Compound	Space group	System	Method	Result
1T-MoS2	P-3m1	at 2 GPa	PBEsol+DMFT	maximum PM-phase persistent d-shell moment 0.105 Bohr magnetons; maximum instantaneous local moment of a d shell 1.766 Bohr magnetons; effective mass enhancement 1.090
orthorhombic cadmium cobalt fluoride (CdCoF5)	Immm	+3.6% shear strain between [010] and [001]	PBEsol+DMFT	maximum PM-phase persistent d-shell moment 3.804 Bohr magnetons; maximum instantaneous local moment of a d shell 3.827 Bohr magnetons